Simulation summary

* ZrI4 adsorbed on Al-terminated D023-ZrAl3(110): RPBE//rev-vdW-DF2 (remark: the same calculation in rev-vdW-DF2 missed its lab check on binding energies) adsorption Gibbs free energy ΔG_ads(T, p) at T = 200 °C and p = 10 Pa, harmonic approximation 0.15 eV, adsorption Gibbs free energy ΔG_ads(T, p) at T = 300 °C and p = 10 Pa, harmonic approximation 0.44 eV, adsorption Gibbs free energy ΔG_ads(T, p) at T = 400 °C and p = 10 Pa, harmonic approximation 0.71 eV
* Al(CH3CH(CH2)CH3)2F adsorbed on Al-terminated NiAl(100): rev-vdW-DF2 (remark: this method missed its lab check on binding energies; some starts fell apart, so it may be short-lived) adsorption Gibbs free energy ΔG_ads(T, p) at T = 200 °C and p = 10 Pa, harmonic approximation -1.00 eV, adsorption Gibbs free energy ΔG_ads(T, p) at T = 300 °C and p = 10 Pa, harmonic approximation -0.70 eV, adsorption Gibbs free energy ΔG_ads(T, p) at T = 400 °C and p = 10 Pa, harmonic approximation -0.41 eV